Simulation summary

r2SCAN+rVV10 gives dimethylbis(methylcyclopentadienyl)hafnium adsorbed on amorphous Si3N4 with 4.3 NH2 and 4.3 NH per nm² (2.33 nm² cell) (remark: one patch of a glass that a learned potential made; the slab has a lower form) a nearest-neighbor distance from the molecule's C to surface H of 2.36 Å and a net molecular charge in the adsorbed state (Bader partitioning) of 0.00 e.